{"formula": "Tl2WO6 (101) surface", "sg": "P4_2/mnm, #136", "xc": "r2SCAN meta-GGA", "ionization energy [eV]": 6.7}
{"formula": "HfTa2N5 (023) surface", "sg": "Cmcm, #63", "xc": "r2SCAN meta-GGA", "ionization energy [eV]": 5.3}
{"formula": "NaZr2N3 (0001) surface", "sg": "P6_3/mmc, #194", "xc": "r2SCAN meta-GGA", "ionization energy [eV]": 1.4}